Computed values

r2SCAN predicts that Ge3 Se1 Te2 in Pmmn, #59 (uniaxial [100] strain of +2.4%, laterally clamped) has a total energy per atom referenced to zero strain of 4.028 meV per atom and a uniaxial stress σ (positive in tension) of 2.200 GPa.
PET-OMat-S (machine-learned potential) gives Pb1 Rb2 Te2 in Ibam, #72 (+1.5% (001) biaxial strain, out-of-plane dimension fixed) a total energy per atom referenced to zero strain of 2.013 meV per atom and a mean in-plane normal stress in the tension-positive convention of 0.424 GPa.
rev-vdW-DF2 gives N in R-3c, #167 (shear strain of +3.6% between the [1-100] and [11-20] directions) a total energy per atom referenced to zero strain of 0.136 meV per atom and a stress in shear of 0.053 GPa.
PET-OMAD-S (machine-learned potential) gives In1 O4 Sc1 Zn1 in R3m, #160 (-2% (0001) biaxial strain) a total energy per atom referenced to zero strain of 11.05 meV per atom and a mean in-plane normal stress in the tension-positive convention of -7.273 GPa.
PBEsol gives NbIr in P4/mmm (-2.4% biaxial strain in the (100) plane) (remark: doubtful) a total energy per atom referenced to zero strain of 32.63 meV per atom.
r2SCAN+rVV10 gives Se2 Te4 W3 in P-6m2, #187 (-1% (0001) biaxial strain) a total energy per atom referenced to zero strain of 2.892 meV per atom and a mean in-plane normal stress in the tension-positive convention of -1.855 GPa.
GAM gives Al3 As6 In4 N1 in R3m, #160 (+4.5% (0001) biaxial strain) a total energy per atom referenced to zero strain of 33.82 meV per atom and a mean in-plane normal stress in the tension-positive convention of 4.349 GPa.
r2SCAN+D3(BJ) gives Mo2ReS4Se2 in Cm (+0.75% biaxial strain in the (001) plane) a total energy per atom referenced to zero strain of 0.262 meV per atom and a mean in-plane normal stress in the tension-positive convention of 0.499 GPa.